crystal, system, functional, remark, surface diffuseness 1 − p (0 = fully specular), "one surface's contribution to (ρ − ρ0)d in a thick film, averaged over all current directions [μΩ cm nm]", "thickness-normalized surface resistivity contribution, Δρ·t per surface, thick film, [1-10] current direction [μΩ cm nm]", "thickness-normalized surface resistivity contribution, Δρ·t per surface, thick film, [001] current direction [μΩ cm nm]"
"fluorite PtAl2(110) with 16.2 O atoms per nm², deposited at random and annealed", "mean of 2 samples, 148 Å² surface cell", PBEsol + SOC + Boltzmann transport, the same calculation in r2SCAN missed its lab check on pure metals, 0.840, 12.98, 13.57, 12.38